1. unsupported 8-cation-layer (101) slab cleaved from ferroelectric o-Hf0.5Zr0.5O2 (Pca21), polar c axis, alternating Hf/Zr planes, 1 × (O → NH) per 37 Å² surface cell on each side: r2SCAN+rVV10 (remark: not checked against measurements; the bare film is only metastable; it may have no barrier to the lower form; sensitive to the arrangement of H; only metastable) ΔIP vs. bare film (bulk VBM reference, mean of both surfaces) -0.47 eV